Compound & Case & Method & Remark & Result \\
\hline
amorphous In-Zn oxide (In:Zn = 5:1) & O atom (bonded to 4 In; 3.48 Å from the defect) at interstitial H (charge -1; as H on metal; nearest metals In at 1.8 Å, In at 2.3 Å, In at 2.4 Å, In at 3.6 Å and In at 3.7 Å) & LAK on r2SCAN geometries & such values missed their lab check; a learned potential made the glass; usually not the lowest form at this charge; includes a lasting rearrangement of the glass & ¹⁷O C_Q 1.79 MHz \\
the gas-phase dissociative ionization e⁻ + Zr(tBu)(OMe)3 → Zr(tBu)(OMe)2⁺ + OCH3 + 2 e⁻ & - & PBE0-D3(BJ)//ωB97X-D3(BJ) & not checked against measurements & E$_{th}$ (thermochemical, 0 K) 10.25 eV \\
amorphous In-Ga-Zn-O (In:Ga:Zn = 2:1:1) & Ga atom (with a share of the trapped electrons; neighbours O at 1.88, 1.92 and 1.99 Å; nearest metal Zn at 2.55 Å; 1.58 Å from the defect) at an O vacancy with one H 3.1 Å away (charge -1; as H on metal; the missing O was bonded to 1 Ga and 2 Zn; the metals nearest to the vacant site are Zn at 1.6 Å, Ga at 1.6 Å, Zn at 2.2 Å, Zn at 2.6 Å and In at 3.3 Å) & r2SCAN & a learned potential made the glass; the structure isn't a minimum in HSE06; it may ionize in a larger cell; metals trap two of the electrons, and in HSE06 such forms are almost never as stable as charge +1 & n$_s$(defect) − n$_s$(no defect) within the same atom's sphere 0.13 \\
loss of one I atom from adsorbed MoO$_2$I$_2$ to the Mo(321) surface, leaving MoO$_2$I* and I*, at a CO precoverage of 7.2 per nm² & 1.11 nm² surface supercell & harmonic transition-state theory on RPBE//rev-vdW-DF2 & the layer rearranges into a higher form than its reference, and a lower one may exist; it may split as it lands; the saddle has no imaginary mode on a rigid slab; the surface itself rearranges; may be too fast, as any rise to the separated fragments isn't counted & base-10 logarithm of the forward reaction rate constant in s⁻¹ at 200 °C 10.8; base-10 logarithm of the forward reaction rate constant in s⁻¹ at 300 °C 11.0; base-10 logarithm of the forward reaction rate constant in s⁻¹ at 400 °C 11.2 \\
DMA on clean Ni(100) & adsorbed as the whole molecule, 1.04 per square nanometre & vdW-DF2 & - & shortest N(adsorbate)-Ni(surface) bond length 2.12 Å \\
hafnium oxide HfO$_2$ & primary O recoil, monoclinic baddeleyite, a < b < c, β = 99°, 3-fold coordinated by Hf, 192-atom cell at 0 K, recoil about 3° off [-100] and 59° from the nearest bond direction, path passing 1.0 Å from the Hf atom 3.4 Å ahead, single trajectory at 42.8 eV recoil energy & r2SCAN molecular dynamics & the pseudopotentials are a few % off in the closest collision & distance of the primary knock-on atom (PKA) from its initial position at 311.99 fs 1.61 Å; distance of the primary knock-on atom (PKA) from its initial position at 469.48 fs 2.36 Å \\
reaction WH2Cp2* + O* → WH2(Cp)* + cyclo[CH(O)CHCHCHCH]* on W(110) & - & RPBE//rev-vdW-DF2 & an adsorbate's ring lies on the surface, and has nearly left its metal; the saddle is only one stage's, and another may be higher; a lower path, on which other bonds change too, may exist; DFT didn't follow the whole path & activation energy E$_a$ (reference: reactants adsorbed separately) 2.20 eV \\
O interstitial near the amorphous ZrO$_2$/amorphous SiO$_2$ interface & 0.8 Å from interface 1 in a-ZrO$_2$, bonded to 2 O for q = +2 and to 3 Zr for q = -2 & HSE06 & one site in one model; a metastable level; the defect moves or rebonds away from this site; not converged with the cell's size; its depth differs with its charge; this method missed its lab check & E$_t$ − E$_v$ (-1/-2), a-SiO$_2$ 1.87 eV; energy from the -1/-2 transition level up to the amorphous SiO$_2$ CBM 5.60 eV \\
β-Ga$_2$O$_3$ & (F$_\text{O}$–Li$_\text{Ga}$) defect complex, charge +2, spin 3/2, on the Ga site with 4 O at a mean 1.84 Å and the O site with 4 Ga at a mean 2.01 Å, about Cs symmetry, nucleus: O with 3 Ga at 1.86 to 1.97 Å, 4.91 Å from the atom with the most spin, mean of 2 alike & HSE06 & the ground state is unsure & isotropic hyperfine parameter a for ¹⁷O -12.7 MHz; anisotropic ¹⁷O hyperfine coupling constant b (A∥ = a + 2b) -8.01 MHz; e²qQ/h for ¹⁷O 3.35 MHz; η 0.14; Voronoi spin population of the atom 0.136 electrons; l = 0 projected spin population in the atom's PAW sphere 0.005 electrons \\
cobalt silicide CoSi$_2$ & open [11-2] step on the (111) surface, structure fluorite, unreconstructed, step height 1 layer & RPBE on rescaled PBEsol geometries & the same calculation in r2SCAN+rVV10 missed its lab check & ratio of this step's formation energy per length to that of the close-packed B-type step with a triangular microfacet 1.34; isolated-step energy per unit length (extrapolated from terrace widths of 5.6 to 13.1 Å) 179.4 meV/Å \\
hydroxylated bixbyite Y2O3(111), with 3.1 bridging OH per nm² & etch step *Y + *OH + HCl(g) + H2O(g) → *Y-Cl + H2O(g) + H2O(g) (HCl turning OH into H2O, with H2O as the proton's relay), surface unit cell of 1.94 nm² & rev-vdW-DF2//r2SCAN+rVV10 & not checked against measurements & E$_{coads}$ of both molecules before reaction (negative if bound) -0.92 eV; ΔE$_r$ from isolated reactants to desorbed products -0.99 eV; ΔE from separated reactants to adsorbed products, prior to desorption -2.49 eV; total desorption energy of both volatile products 1.50 eV \\
O-modified monolayer MoS$_2$ (5.7 O/nm²) & recoil ejection of SO3 from the surface, kick along the outward normal to the group SO3 as a whole with ligands that it shared with its neighbours, which has 1 S-Mo, 1 S-O and 1 O-Mo bonds to the surface and whose S lies 1.18 Å below the highest atom, 1.40 nm² cell at 0 K & PBEsol on r2SCAN geometries & not checked against measurements & rigid separation energy of neutral SO$_3$ from the surface (no atoms relaxed) 5.43 eV \\
(111)-oriented germanium in which every top surface atom carries one H atom & etch step (*Ge)SiHCl2 → *GeH + SiCl2(g) (SiCl2 leaving), 1.25 nm² supercell & RPBE//r2SCAN+rVV10 & r2SCAN+rVV10 missed its lab check on desorption & reaction energy (products separated) 1.27 eV \\
TiBr$_4$* → TiBr$_3$* + Br* on Si-terminated C54-TiSi$_2$(111) with 5.9 I/nm² preadsorbed & 1.36 nm² surface supercell & harmonic transition-state theory on RPBE//rev-vdW-DF2 & the layer has a lower arrangement that the search missed; the layer rearranges into a higher form than its reference, and a lower one may exist; only an estimate, as no saddle converged; may be too fast, as any rise to the separated fragments isn't counted; the reactant is unbound in this method, so this means little & base-10 logarithm of the forward reaction rate constant in s⁻¹ at 200 °C 6.6; base-10 logarithm of the forward reaction rate constant in s⁻¹ at 300 °C 7.6; base-10 logarithm of the forward reaction rate constant in s⁻¹ at 400 °C 8.3 \\
bare (10-10) face of beta-Si$_3$N$_4$ & surface N atom (bonded to H and 2 Si; donating an H bond to N; level with the adsorbate-free surface's top heavy atom) beside reacted Hf(NMe2)4 (split into C6H17HfN3 (on N and Si), H (on N) and C2H6N (on Si)), at a coverage of 0.76/nm² & r2SCAN ΔSCF on r2SCAN+rVV10 geometries & its lab check passed, but had no case like this; other products may be lower & E$_B$(N 1s) (adsorbate-free surface E$_{vac}$ = 0, calibrated to one experimental line) 403.31 eV; N 1s core-level shift with respect to the substrate line -0.20 eV; initial-state term of ΔE$_B$(N 1s) relative to the substrate line -0.47 eV; final-state relaxation term in BE(N 1s) − BE(substrate N 1s) 0.27 eV \\
θ-Al$_2$O$_3$ & (Hf$_\text{Al}$–H$_\text{i}$) defect complex, charge -1, spin 1/2, on the Al site with 6 O at a mean 1.93 Å, about Cs symmetry, nucleus: H with 2 Al at 1.77 Å and 1 Hf at 1.96 Å, part of the defect, 1.96 Å from the atom with the most spin & r2SCAN on HSE06 geometries & - & isotropic hyperfine constant a of the ¹H nucleus -23.2 MHz; ¹H dipolar hyperfine coupling T (A∥ = a$_{iso}$ + 2T) 7.91 MHz; Voronoi spin population of the atom 0.104 electrons \\